Calculated properties

Q: What does r²SCAN give for an O atom (bonded to 1 In and 2 Ga at 1.88 to 2.23 Å) in low-density a-InGaZnO₄ (ρ = 5.24 g/cm³) (defect-free, quenched sample 1) (remark: such values missed their lab check; a learned potential made the glass)?
A: The electric quadrupole coupling constant C_Q of the O-17 nucleus is 4.60 MHz and the quadrupole asymmetry parameter η is 0.63.